At the r2SCAN+rVV10 level, Na₂Pb₂US₆ (C2/m, No. 12) shows a C46 of 4.6 GPa. According to r2SCAN+U, MnV₂O₅ (Cmcm, No. 63) has a C11 of 271 GPa, a C12 of 144 GPa, a C13 of 109 GPa, a C22 of 279 GPa, a C23 of 93.7 GPa and a C33 of 258 GPa. At the r2SCAN+U level, MgFeF₅ (P2₁/c, No. 14) shows a C46 of 7.1 GPa. According to DFT (r2SCAN), Y2Mg (P4/mmm) has a C11 of 61.4 GPa, a C12 of 24.9 GPa, a C13 of 38.5 GPa, a C33 of 49.8 GPa, a C44 of 41.1 GPa and a C66 of 36.1 GPa. According to DFT (r2SCAN), CuAuSb (P4/nmm, No. 129) has a C11 of 127 GPa, a C12 of 83.1 GPa, a C13 of 87.2 GPa, a C33 of 166 GPa, a C44 of 21.9 GPa and a C66 of 21.4 GPa. At the DFT (r2SCAN) level, HgCd₄O₅ (I4/m, No. 87) shows a C11 of 197 GPa, a C12 of 116 GPa, a C13 of 119 GPa, a C33 of 210 GPa, a C44 of 45.9 GPa and a C66 of 42.6 GPa. At the DFT (r2SCAN) level, alpha-zinc phosphide (P4₂/nmc, No. 137) shows a C11 of 138 GPa, a C12 of 31.6 GPa, a C13 of 52.9 GPa, a C33 of 112 GPa, a C44 of 44.3 GPa and a C66 of 30.0 GPa. At the DFT (r2SCAN) level, HoNiC₂ (Amm2, No. 38) shows a C11 of 232 GPa, a C12 of 69.5 GPa, a C13 of 83.6 GPa, a C22 of 415 GPa, a C23 of 171 GPa and a C33 of 353 GPa. At the DFT (r2SCAN) level, LaIrCuAl₅ (Imm2, No. 44) shows a C44 of 54.4 GPa, a C55 of 59.9 GPa and a C66 of 77.8 GPa. According to DFT (r2SCAN), Mg3Ir2Si (Fd-3m) has a C11 of 219 GPa, a C12 of 87.1 GPa and a C44 of 74.3 GPa. According to DFT (r2SCAN), Hf₄C₂SbAs (P6̄m2, No. 187) has a C11 of 219 GPa, a C12 of 139 GPa, a C13 of 123 GPa, a C33 of 282 GPa and a C44 of 125 GPa. According to r2SCAN+rVV10, uranium nitride bromide (P4/nmm, No. 129) has a C11 of 175 GPa, a C12 of 62.1 GPa, a C13 of 36.9 GPa, a C33 of 27.9 GPa, a C44 of 37.2 GPa and a C66 of 93.0 GPa. At the DFT (r2SCAN) level, Sc3Rh3GeAs2 (P-62m) shows a C11 of 243 GPa, a C12 of 95.0 GPa, a C13 of 131 GPa, a C33 of 220 GPa and a C44 of 71.7 GPa. At the r2SCAN+rVV10 level, BaAg₂SiTeSe₃ (P1, No. 1) shows a C11 of 53.6 GPa, a C12 of 30.2 GPa, a C13 of 24.9 GPa, a C22 of 55.0 GPa, a C23 of 30.9 GPa and a C33 of 75.8 GPa. According to DFT (r2SCAN), Ba6Mg7H26 (Immm) has a C44 of 26.9 GPa, a C55 of 39.6 GPa and a C66 of 32.5 GPa. At the DFT (r2SCAN) level, La₄RhPt₃ (Pmm2, No. 25) shows a C44 of 36.4 GPa, a C55 of 16.8 GPa and a C66 of 27.3 GPa.